DFT results

ZrNiCuAl [F-43m], Ag substituting for Cu, 1 in 8; hybrid DFT (HSE06); density of electronic states g(E) within roughly 0.4 eV on either side of the Fermi level: 0.319 states/eV per atom
A15 Nb₃Si; DFT (r2SCAN); density of electronic states g(E) within roughly 0.4 eV on either side of the Fermi level: 1.028 states/eV per atom
Ba2Sr3In5Sn [P-6m2], neutral Sn-on-In antisite (10-fold site), 33-atom cell; N12; density of electronic states g(E) within roughly 0.4 eV on either side of the Fermi level: 0.488 states/eV per atom
PbSnRu2O6 [R3], neutral Ru vacancy (site 2 of 2), 30-atom cell; OFR2; density of electronic states g(E) within roughly 0.4 eV on either side of the Fermi level: 0.523 states/eV per atom; spin polarization near the Fermi level: -24.42 %; total spin moment ms of the cell: 4.903 μB; maximum atom-resolved spin moment: 0.917 μB
Ir₅Hf₃B₂ [P4/mbm]; r2SCAN+rVV10; density of electronic states g(E) within roughly 0.4 eV on either side of the Fermi level: 0.279 states/eV per atom
Y₈GeAs₄S₃ [R3̄m], Sb atom occupying an As lattice site (site 2 of 2), sublattice concentration 1/8; DFT (r2SCAN); density of electronic states g(E) within roughly 0.4 eV on either side of the Fermi level: 0.227 states/eV per atom
PdTiGe [P6̄2m], Hf atom occupying a Ti lattice site, Hf doping level: 16.7%; hybrid DFT (HSE06); density of electronic states g(E) within roughly 0.4 eV on either side of the Fermi level: 0.321 states/eV per atom
Ti5In [Amm2]; DFT (r2SCAN); density of electronic states g(E) within roughly 0.4 eV on either side of the Fermi level: 1.172 states/eV per atom
In₃Ag₂RhLa₃ [P31m], Sn atom occupying an In lattice site, sublattice concentration 1/9; BEEF-vdW; density of electronic states g(E) within roughly 0.4 eV on either side of the Fermi level: 0.910 states/eV per atom
PtMg₂SrSi [I4mm], Au atom occupying a Pt lattice site, sublattice concentration 1/5; rMS-RPBEl; density of electronic states g(E) within roughly 0.4 eV on either side of the Fermi level: 0.397 states/eV per atom
Si₄GeSn₃ [Cmm2], neutral Sn monovacancy (next to 2 Si and 2 Sn), 32-atom host supercell; HSE03; density of electronic states g(E) within roughly 0.4 eV on either side of the Fermi level: 0.184 states/eV per atom
Al₃Ru₂ [I4/mmm], Pb atom occupying a Ru lattice site, sublattice concentration 1/18; DFT (r2SCAN); density of electronic states g(E) within roughly 0.4 eV on either side of the Fermi level: 0.224 states/eV per atom
AlFe₂ [I4₁/amd]; hybrid DFT (HSE06); density of electronic states g(E) within roughly 0.4 eV on either side of the Fermi level: 0.342 states/eV per atom; spin polarization near the Fermi level: -23.49 %; maximum atom-resolved spin moment: 2.966 μB
RhIn5 [Pmma], neutral N interstitial, 24-atom cell; hybrid DFT (HSE06); density of electronic states g(E) within roughly 0.4 eV on either side of the Fermi level: 0.306 states/eV per atom
Ga₃Zn₆Au₃Sr₂Ba [Fmm2]; hybrid DFT (HSE06); density of electronic states g(E) within roughly 0.4 eV on either side of the Fermi level: 0.396 states/eV per atom
GaZn₈Mg₃ [Cm], neutral Zn monovacancy (site 2 of 4), 36-atom host supercell; DFT-LDA; density of electronic states g(E) within roughly 0.4 eV on either side of the Fermi level: 0.290 states/eV per atom
WB [C2/c], Pb atom occupying a W lattice site, sublattice concentration 1/14; rev-vdW-DF2; density of electronic states g(E) within roughly 0.4 eV on either side of the Fermi level: 0.412 states/eV per atom
Pd₅CrP [P4/mmm]; BLYP; density of electronic states g(E) within roughly 0.4 eV on either side of the Fermi level: 0.681 states/eV per atom; spin polarization near the Fermi level: 67.53 %; maximum atom-resolved spin moment: 3.478 μB
orthorhombic PtSi [Pnma]; SCAN; density of electronic states g(E) within roughly 0.4 eV on either side of the Fermi level: 0.239 states/eV per atom
Nb₅Se₄ [I4/m], Ga atom occupying a Nb lattice site (7-fold site), sublattice concentration 1/15; r2SCAN+D3(BJ)-ATM; density of electronic states g(E) within roughly 0.4 eV on either side of the Fermi level: 0.484 states/eV per atom
La2Pd4InGe3 [P-4m2], neutral Ge vacancy (4-fold site), 30-atom cell; r2SCAN+SOC; density of electronic states g(E) within roughly 0.4 eV on either side of the Fermi level: 0.625 states/eV per atom
NiIr₃Ca₂Ge₄ [C222], Sn atom occupying a Ge lattice site (site 1 of 3), sublattice concentration 1/12; MS2; density of electronic states g(E) within roughly 0.4 eV on either side of the Fermi level: 0.544 states/eV per atom
CuCaO₂ [P4/mmm], Fe atom occupying a Ca lattice site, sublattice concentration 1/8; OFR2; density of electronic states g(E) within roughly 0.4 eV on either side of the Fermi level: 0.233 states/eV per atom; spin polarization near the Fermi level: -10.94 %; total spin moment ms of the cell: 4.638 μB; maximum atom-resolved spin moment: 3.854 μB
TiZr₃Se₈ [P3̄m1]; GFN1-xTB (tight binding) (remark: doubtful: it relaxed to a cell whose proportions differ from the given one's by over 8%); density of electronic states g(E) within roughly 0.4 eV on either side of the Fermi level: 0.895 states/eV per atom; maximum zone-centre vibrational frequency of the computational cell: 237.0 cm⁻¹
Co7Ga [Fm-3m]; r2SCAN+rVV10; density of electronic states g(E) within roughly 0.4 eV on either side of the Fermi level: 0.779 states/eV per atom; spin polarization near the Fermi level: -64.85 %; maximum atom-resolved spin moment: 1.916 μB
Al₁₂Mn [Im3̄], vanadium atom occupying a Mn lattice site, sublattice concentration 1/4; DFT (PBEsol); density of electronic states g(E) within roughly 0.4 eV on either side of the Fermi level: 0.349 states/eV per atom
InCo₄Se₈ [I4̄m2], Te atom occupying a Se lattice site (3-fold site), sublattice concentration 1/16; r2SCAN-L; density of electronic states g(E) within roughly 0.4 eV on either side of the Fermi level: 0.626 states/eV per atom
Co₂RhNb [P4/mmm], Cu atom occupying a Rh lattice site, sublattice concentration 1/8; r2SCAN+rVV10 (remark: doubtful: the cells may differ in a second way, such as a distortion that only some of them made, so their differences needn't come from the stated change); density of electronic states g(E) within roughly 0.4 eV on either side of the Fermi level: 0.754 states/eV per atom
GaY₈P₃Se₄ [R3̄m], Te atom occupying a Se lattice site (site 2 of 2), sublattice concentration 1/8; DFT-LDA; density of electronic states g(E) within roughly 0.4 eV on either side of the Fermi level: 0.312 states/eV per atom
ZnCd₇O₈ [P4/mmm]; DFT (r2SCAN) (remark: doubtful: the average over energy may be far from the value at the Fermi level itself, and can even change the other way); density of electronic states g(E) within roughly 0.4 eV on either side of the Fermi level: 0.162 states/eV per atom
Ta₃B₄ [Immm], vanadium atom occupying a Ta lattice site (12-fold site), sublattice concentration 1/15; AM05; density of electronic states g(E) within roughly 0.4 eV on either side of the Fermi level: 0.293 states/eV per atom
WHfSi [Pnma], In atom occupying a Si lattice site, sublattice concentration 1/8; DFT (PBEsol); density of electronic states g(E) within roughly 0.4 eV on either side of the Fermi level: 0.366 states/eV per atom